Calculated properties

1. CoFe7B4 in Amm2, #38, under 12 GPa pressure: DFT-PBEsol DOS near E_F (about ±0.4 eV) 0.897 states/eV per atom, spin polarization around the Fermi energy -2.61 %, maximum atom-resolved spin moment 1.722 μB
2. Ti6ZnSn in P4/mmm, -1% uniaxial strain along [001]: DFT (LDA) DOS near E_F (about ±0.4 eV) 1.363 states/eV per atom